First-principles data

Formula & Space group & Functional & Remark & Net moment [μB per atom] \\
\hline
Ti₃WC₄ & R-3m, rhombohedral & r2SCAN meta-GGA & - & 0.00 \\
LiMg₃Zn & Cmcm, orthorhombic & r2SCAN meta-GGA & - & 0.00 \\
FeSi-type RuGe & - & r2SCAN meta-GGA & - & 0.00 \\
NbI₃Cl & C2/m, monoclinic & r2SCAN+rVV10 & - & 0.00 \\
monoclinic Li₂CO₃ & - & optB86b-vdW & - & 0.00 \\
Rh4Zn3Ge & P4/mmm & r2SCAN meta-GGA & - & 0.00 \\
Mg2HgS3 & Fdd2 & r2SCAN meta-GGA & - & 0.00 \\
Mg2VRh5B2 & P4/mbm & r2SCAN meta-GGA & the magnetic order is undecided & 0.00 \\
V₂RuGe & F-43m, cubic & r2SCAN meta-GGA & - & 0.48 \\
ZrAs₂ & Pnma, orthorhombic & r2SCAN meta-GGA & - & 0.00 \\
Ge5Te6 & C2/m & r2SCAN+D4 & - & 0.00 \\
NaPb₄S₅ & I4/m, tetragonal & r2SCAN+rVV10 & - & 0.00 \\